| Crystal | Symmetry | Functional | net magnetization [μB per atom] |
|---|---|---|---|
| Ti4SiC3 MAX phase | - | r2SCAN | 0.00 |
| NiBi3 | Pnma | r²SCAN+rVV10 | 0.00 |